| Formula | Symmetry | Case | Theory | Remark | Result | measured |
|---|---|---|---|---|---|---|
| PoBiBr | P3m1, no. 156 | uniaxially strained by +2% along [11-20] | r²SCAN+rVV10 | - | m_h* (harmonic average over directions) 0.893 mₑ; median of the energy distribution of optical transitions 3.260 eV; energy difference ΔE with respect to the unstrained lattice 1.639 meV/atom; stress along the uniaxial loading direction (positive for tension) 0.743 GPa | - |
| NbTaCr₂C₄ | R-3m, no. 166 | - | r2SCAN | - | density of states N(E) averaged over approximately E_F ± 0.2 eV 0.366 states/eV per atom; near-E_F spin polarization 32.85 %; highest spin magnetic moment among all atomic sites 2.481 Bohr magnetons | - |
| Sn₂H₆Cl₅SeTa | Cmc2₁, no. 36 | - | PET-MAD-S 1.6+D3(BJ) (machine-learned potential) | without LO-TO splitting | top zone-centre optical mode 2027 cm^-1 | - |
| CaO₂ (calcium peroxide) | Pna2₁, no. 33 | - | r2SCAN | - | formation enthalpy -2.20 eV per atom | CaO2 (CaC2 type, I4/mmm): formation enthalpy = -157.5 kcal/mol (298 K) |
| Ti₅Rh₃ | Im-3m, no. 229 | - | PBEsol | without LO-TO splitting | top zone-centre optical mode 285 cm^-1 | - |
| YPdAu4 | Cmcm | - | HSE06 | - | computed energy band gap 0.00 eV | - |
| Ru₄NiCu₃Al₈ | Amm2, no. 38 | under biaxial strain of -0.5% in the (010) plane | r2SCAN | - | density of states N(E) averaged over approximately E_F ± 0.4 eV 0.322 states/eV per atom; energy difference ΔE with respect to the unstrained lattice 0.660 meV/atom; average in-plane stress (tensile positive) -1.554 GPa | - |
| ScB3N4 | Amm2 | Imm2 order | r2SCAN | doubtful: a label or description may not fit the structure that was computed | extinction coefficient κ (λ = 193 nm) 1.007 | - |
| AlSnTe₃ | P-31m, no. 162 | - | rev-vdW-DF2 | - | conduction-band effective mass 0.08 mₑ | - |
| ZnAl₂SnO₆ | R3, no. 146 | R3 atomic arrangement with 100% mixed pairs | PBEsol | - | V/N 9.8 Å³/atom | - |
| Y₃Ge₇ | Cmmm, no. 65 | - | PET-MAD-S 1.6 (machine-learned potential) | - | V/N 20.7 Å³/atom | - |
| Hf₃S | P6₃22, no. 182 | - | r2SCAN | - | elastic stiffness c33 177.5 GPa; elastic stiffness c44 54.38 GPa; Hill-averaged Poisson ratio 0.344; aggregate compressional wave velocity V_P 4.114 km/s; transverse sound velocity v_t of the polycrystalline aggregate 2.005 km/s; Θ_D (elastic) 244.3 K | - |